The Bi_{Ge}-V_{Ge} complex in germanium (at the measured lattice, charge -2, spin 1/2, about Cs symmetry, nucleus: Ge with 4 Ge at 2.46 to 2.52 Å, 2.52 Å from the atom with the most spin, mean of 2 alike) was studied in r2SCAN on HSE06 geometries (remark: probably depends on the cell's size; sensitive to the k-mesh; the isotropic part lacks core polarization), where its isotropic ⁷³Ge hyperfine coupling a equals -17.0 MHz and its axial ⁷³Ge hyperfine coupling b (A∥ = a + 2b) equals -2.87 MHz.

Within RPBE//rev-vdW-DF2, MoO2Cl2 adsorbed on Si-terminated Mo3Si(110) precovered with 7.4 Cl per nm² (1.35 nm² cell) (remark: the same calculation in rev-vdW-DF2 missed its lab check on clean surfaces; the layer rearranges into a higher form than its reference, and a lower one may exist) is found to have an adsorption energy (negative if bound) of 1.75 eV.

Within r2SCAN+rVV10, a bilayer of GaSe-type Ga2SeTe (Se-Ga-Ga-Te from the bottom) on SnSe2 in AbC BaaB stacking (sites lettered from the bottom, anions in capitals, strained to a common lattice) (remark: not checked against measurements) is found to have a valence band maximum relative to the vacuum above (at Γ) of -5.159 eV, a share of the valence band maximum on layer 1 from the bottom of 0.00 %, a share of the valence band maximum on layer 2 from the bottom of 100 %, a conduction band minimum relative to the vacuum above (at M) of -4.974 eV, a share of the conduction band minimum on layer 1 from the bottom of 98 % and a share of the conduction band minimum on layer 2 from the bottom of 2 %.

AbC CaB-stacked SnSSe on PtSe2, with SnSSe ordered Se-Sn-S from the bottom (registry given bottom first, anions in caps, strained to a shared lattice constant a) was studied in r2SCAN+rVV10 (remark: not checked against measurements), where its energy relative to AbC AbC stacking equals 82.80 meV per unit cell, its interlayer spacing between the facing atomic planes equals 3.822 Å and its electrostatic potential step (vacuum above minus below) equals -243.7 mV.

Within LDA on r2SCAN+rVV10 geometries, a shorted capacitor of wurtzite Al0.67Sc0.33N (0001) on Pt(111) and under Zr-ended ZrN(111) (8 cation planes thick, ordered alloy with zigzag chains of the rarer cation, fcc Pt and rock-salt ZrN strained to fit the film, abrupt single-domain model) (remark: not checked against measurements) is found to have an energy difference between the polarities (polarized up minus down) of 1.89 J/m².

Within RPBE on rescaled r2SCAN geometries, an unsupported nanowire of diameter 1.02 nm with its axis along [110], made of tantalum(III) nitride [Fm-3m, cubic] (Ta12N12 per period, 24 atoms in total) (remark: not checked against measurements) is found to have an excess energy over the bulk crystal (0 K) of 0.342 eV/atom and an excess energy per nominal surface area (0 K) of 1.29 J/m².

Within r²SCAN, a missing oxygen atom with 2 added fluorine atoms near the interface of o-Hf0.5Zr0.5O2(100) on a-Al2O3 (at a depth of 0.0 Å in amorphous Al2O3 from interface 1) (remark: one site in one model; not checked against measurements) is found to have a binding energy (positive if bound) relative to 2 separate atoms of interstitial F 6.0 Å into the orthorhombic Hf0.5Zr0.5O2 (Fermi level at the CBM of orthorhombic Hf0.5Zr0.5O2) of 2.39 eV.

Within ωB97M(2) with measured sublimation enthalpies and rev-vdW-DF2's formation energy of the solid, the reaction Co(iPr-amd)2(g) + 4 SiH2Cl2(g) → CoSi2(s) + 2 SiHCl3(g) + 4 CH3CCH(g) + 2 CH3CN(g) + 8 H2(g) + N2(g) + 2 HCl(g) (iPr-amd: N,N'-diisopropylacetamidinate) (remark: the same calculation in ωB97M-V missed its lab check) is found to have a reaction enthalpy at 298 K of 10.71 eV.

Within r2SCAN + T-matrix, Ir on Ga's site in zinc-blende GaAs [F-43m] (charge +1, 1 unpaired electron) (remark: not checked against measurements; the defect's scattering is probably a little low; a charged defect's resonance can depend on the cell's size; leaves out scattering by the defect's spin or reorientation; rough, as its electronic state depends on the k-points) is found to have a lowest resonant phonon-scattering frequency (sharp or broad, from the scattering phase shifts) of 1.3 THz.

The reaction O-Ti(OMe)3* + H2O → O-Ti(OH)(OMe)2* + MeOH (co-reactant's ligand exchange; following O-H* + Ti(OMe)4 → O-Ti(OMe)3* + MeOH; the grafted Ti is bonded to one O and one OH of the surface) on (101)-oriented alpha-cristobalite SiO2 with a silanol number of 4.9 OH/nm2 (all single silanols) (calculated in a cell of 1.63 square nanometers) was studied in RPBE//r2SCAN+rVV10 (remark: r2SCAN+rVV10 missed its lab check on barriers), where its activation barrier (from the adsorbed state) equals 0.27 eV, its transition-state energy (relative to the separated reactants) equals -0.02 eV, its reverse barrier (from the adsorbed products) equals 0.23 eV and its overall barrier (largest rise from any state to a later one, desorption included) equals 0.27 eV.

A metal with a share of the trapped electrons at interstitial H (charge -1; with two electrons trapped on metals) in a-InGaZnO (In:Ga:Zn = 2:1:3) was studied in HSE06 on r2SCAN geometries (remark: such values missed their lab check; a learned potential made the glass; some sites may ionize in a larger cell; most sites include a lasting rearrangement of the glass; most sites are probably less stable than at charge +1), where its size of the quadrupole coupling C_Q of ⁷¹Ga (mean over 5 sites where that is Ga) equals 23.9 MHz, its size of the quadrupole coupling C_Q of ⁷¹Ga (lowest of 5 sites where that is Ga) equals 15.2 MHz, its size of the quadrupole coupling C_Q of ⁷¹Ga (highest of 5 sites where that is Ga) equals 34.5 MHz and its scatter (1σ) of the size of the quadrupole coupling C_Q of ⁷¹Ga (over 5 sites where that is Ga) equals 8.5 MHz.

Within r²SCAN, Ir migration by the interstitial mechanism in Ta4N3 [I4/mmm] (vacancy-ordered rock-salt structure) (remark: not checked against measurements; the ideal crystal is unstable in this method) is found to have a migration barrier (within the (001) plane) of 3.09 eV, a upper bound on the migration barrier (in all three dimensions) of 4.75 eV and a solution energy at the highest saddle (against bulk Ir) of 8.37 eV.

Cr on B's site in cubic BAs [F-43m] (charge +1, 2 unpaired electrons) was studied in r2SCAN + T-matrix (remark: not checked against measurements; leaves out scattering by the defect's spin or reorientation), where its lowest resonant phonon-scattering frequency (sharp or broad, from the scattering phase shifts) equals 3.0 THz.

Within HSE06 on r2SCAN geometries, an O atom (bonded to 1 In and 3 Zn; 3.12 Å from the defect) at an O vacancy with one H 4.2 Å away (charge -1; as H on metal; the missing O was bonded to 1 Ga and 3 Zn; the metals nearest to the vacant site are Zn at 1.4 Å, Zn at 1.4 Å, Zn at 1.6 Å, Zn at 3.4 Å and Zn at 3.4 Å) in a-InGaZnO (In:Ga:Zn = 1:3:6) (remark: such values missed their lab check; a learned potential made the glass; metals trap two of the electrons, and in HSE06 such forms are almost never as stable as charge +1) is found to have a quadrupole coupling C_Q of ¹⁷O of 2.37 MHz.

Within PBEsol on r2SCAN geometries, a Pd_{i} center in hafnium metal [P63/mmc, hexagonal] (remark: not checked against measurements) is found to have a solution energy (against bulk Pd) of 1.77 eV.

Within HSE06 on r2SCAN geometries, a Ga atom (bonded to 4 O; 3.82 Å from the defect) at interstitial H (charge -1; as a hydroxyl; nearest metals Ga at 2.4 Å, Zn at 2.5 Å, Zn at 2.6 Å, Zn at 2.6 Å and Ga at 2.7 Å) in a-Ga-Zn-O (cation ratio Ga:Zn = 2:1) (remark: such values missed their lab check; a learned potential made the glass; metals trap two of the electrons; includes a lasting rearrangement of the glass) is found to have a quadrupole coupling C_Q of ⁷¹Ga of -18.9 MHz.

Within r2SCAN+rVV10, a bilayer of GaSe-type GaInSe2 (Se-In-Ga-Se from the bottom) on SnSe2 in AbC BaaB stacking (registry given bottom first, anions in caps, strained to a shared lattice constant a) (remark: not checked against measurements) is found to have a calculated band gap of 0.90 eV.

the Sn(OH)3–OIn(OH)2(H2O) model cluster of an In-, Ga-, Zn- or Sn-containing oxide (e.g. IGZO, ITO) undergoing Sn–O bond cleavage by OH⁻ in water (3 additional explicit water molecules, 1 M etchant, hydrolysis) was studied in PBE0-D3(BJ)/SMD//B3LYP-D4 (remark: this method missed its lab check; includes the metal's uptake of water; the metal may hold too few waters; forms with a further bridge, which can be much lower, were left out), where its Gibbs energy of the product complex relative to the separated reactants (25 °C) equals -82.6 kJ/mol.

Within r2SCAN+rVV10, free-standing wz-GaN(10-10) (bulk space group P6_3mc, thickness of 6 cation layers) (clean surface, 2×1 supercell) (remark: not checked against measurements) is found to have a spacing between cation layers 1 and 2 (counted from the surface, mean of both faces) of 2.683 Å, a spacing between cation layers 2 and 3 (counted from the surface, mean of both faces) of 2.744 Å and a spacing between cation layers 3 and 4 (counted from the surface, mean of both faces) of 2.750 Å.

Within r2SCAN on HSE06 geometries, C on Si's site next to Ge on Si's site in beta-Si3N4 [P63/m] (charge +1, spin 1/2, about C1 symmetry, nucleus: Si with 4 N at 1.73 Å, 1.73 Å from the atom with the most spin) is found to have a net spin on the atom (in its Voronoi cell) of 0.004 electrons.

Within r²SCAN, the Ti_{Al}-Zn_{Al} complex in aluminium nitride (minimum-energy configuration at every charge state) (remark: not checked against measurements) is found to have a relaxation volume (charge +1, Fermi level at the valence band top) of 6.2 Å³, a relaxation volume (charge +1, Fermi level at the conduction band bottom) of 12.9 Å³, a slope of the formation energy with tensile biaxial strain in the (001) plane (charge +1, Fermi level at the valence band top) of -112 meV/%, a slope of the formation energy with tensile strain under uniaxial stress along [100] (charge +1, Fermi level at the valence band top, minimum over orientations) of -45 meV/% and a slope of the formation energy with tensile strain under uniaxial stress along [100] (charge +1, Fermi level at the valence band top, maximum over orientations) of -38 meV/%.

The ligand transfer Cl* + Sn(acac)2 → acac* + SnCl(acac), which hands acac to a top La atom (originally bonded to 8 Cl) on LaCl3(10-10) surface (simulation cell with a 1.96 nm² cross-section parallel to the surface) was studied in r2SCAN+rVV10 (remark: not checked against measurements), where its adsorption energy before reaction (negative if bound) equals -1.18 eV, its reaction energy (from the separated reactants to the separated products) equals -0.72 eV, its reaction energy (from the separated reactants to the adsorbed products, before desorption) equals -1.55 eV and its desorption energy of the gaseous product equals 0.84 eV.

Within transition-state theory on RPBE with r2SCAN+rVV10's prefactor, a single Bi adatom at a close-packed step of Ag(100) (remark: the same calculation in r2SCAN+rVV10 missed its lab check on barriers) is found to have a rate per path of descending the step by a hop (25 °C) of 0.00011 s⁻¹, a rate per path of descending the step by a hop (100 °C) of 0.19 s⁻¹, a rate per path of descending the step by a hop (250 °C) of 1000 s⁻¹ and a rate per path of descending the step by a hop (400 °C) of 120000 s⁻¹.

The reaction H2(g) + C2H5* → H* + C2H6(g) (exchange with a surface group; the molecule's H atom bonds to the surface group's C atom, and the rest of the molecule stays on the surface) at a surface In atom on otherwise H-covered InN(0001) (H on three top atoms in four, a neighbouring In bears H, 1.30 nm² cell) was studied in r2SCAN+rVV10 (remark: not checked against measurements), where its adsorption energy before reaction (negative if bound) equals -0.18 eV, its reaction energy (from the separated reactants to the separated products) equals -0.16 eV, its reaction energy (from the separated reactants to the adsorbed products, before desorption) equals -0.61 eV and its desorption energy of the gaseous product equals 0.45 eV.

Within HSE06-D3(BJ) on r2SCAN+rVV10 geometries, a bilayer of GaSe-type GaInS2 (S-In-Ga-S from the bottom) on HfSe2 midway between AbC AbbA and AbC BccB stacking (registry given bottom first, anions in caps, strained to a shared lattice constant a) (remark: not checked against measurements; sensitive to the layer spacing, which this method didn't relax) is found to have an energy relative to AbC AbbA stacking of 31.94 meV per unit cell.

the initially bare anatase TiO2(001) surface at an adsorbed HF coverage of 7.0 nm⁻² (simulation cell with a 1.28 nm² cross-section parallel to the surface) was studied in HSE06//r2SCAN+rVV10 (remark: a rebuilt layer, which a real surface needn't reach; the starting surface has a lower form), where its highest occupied level of the slab's upper half (relative to vacuum) equals -8.39 eV and its lowest unoccupied level of the slab's upper half (relative to vacuum) equals -4.51 eV.

Within RPBE ΔSCF on r2SCAN+rVV10 geometries, a C atom (bonded to O and Co, and to Si of the surface) of intact adsorbed dicobalt hexacarbonyl tert-butylacetylene on bare NiSi(010), in the setting Pnma, whose b is the shortest axis (coverage 0.44 per nm²) (remark: not checked against measurements; the thin slab distorts; the surface is metastable, as it has a lower form; partly dissociated, with a bond stretched by over 18%; a bond of the surface opens) is found to have a core-level C 1s binding-energy shift (relative to C bonded to O and Co in gaseous CCTBA, a mean over 6 such atoms, after adding the adsorbate-free surface's work function) of -3.18 eV.

Cd-substituted ZnS in the rocksalt structure (Cd cation-site fraction 41.7%) (fully relaxed, single Zn28Cd20S48 SQS) was studied in r2SCAN+rVV10, where its volume per cation site equals 37.35 Å³.

A Ga atom (bonded to 4 O; 2.71 Å from the defect) at an O vacancy with one H 3.7 Å away (charge -1; as H on metal; the missing O was bonded to 1 In, 1 Ga and 2 Zn; the metals nearest to the vacant site are Zn at 1.6 Å, In at 2.0 Å, In at 2.2 Å, Zn at 2.3 Å and Ga at 3.0 Å) in a-InGaZnO (In:Ga:Zn = 4:2:3) was studied in r²SCAN (remark: such values missed their lab check; a learned potential made the glass; it may ionize in a larger cell; metals trap two of the electrons, and in HSE06 such forms are almost never as stable as charge +1), where its quadrupole coupling C_Q of ⁷¹Ga equals 20.3 MHz and its field-gradient asymmetry η equals 0.82.

bond scission H2O* → OH* + H* on Mo(110) bearing 1.1 coadsorbed toluene per nm² (1.75 nm² of surface per periodic cell) was studied in harmonic transition-state theory on r2SCAN+rVV10//rev-vdW-DF2 (remark: the same calculation in rev-vdW-DF2 missed its lab check on clean surfaces' barriers; any barrier to entering the layer is left out), where its log10 of the reaction probability per collision from the gas (300 °C, if the layer doesn't block it) equals 0.0.

Within RPBE-D3(0) on r2SCAN+rVV10 geometries, one N atom on free-standing monolayer h-BN with a four-atom hole (one N and its three neighbours) whose 6 rim atoms each carry one H (at the landing position) (remark: bonds of the sheet break open) is found to have a net spin moment of 1 μB.

a Ni monomer at a close-packed step on Al(100) was studied in r2SCAN+rVV10 (remark: this method missed its lab check on barriers; the adatom is metastable, as it's lower once it enters or rearranges the surface; it may sink or react before it hops), where its hopping barrier on the upper terrace equals 1.754 eV, its hopping barrier along the step's foot equals 0.851 eV, its barrier for descending the step by a hop, from its upper edge equals 0.775 eV, its Ehrlich-Schwoebel barrier by a hop (descent saddle less terrace saddle) equals -0.947 eV, its barrier for descending the step by exchange, from its upper edge equals 0.475 eV and its Ehrlich-Schwoebel barrier by exchange (descent saddle less terrace saddle) equals -1.248 eV.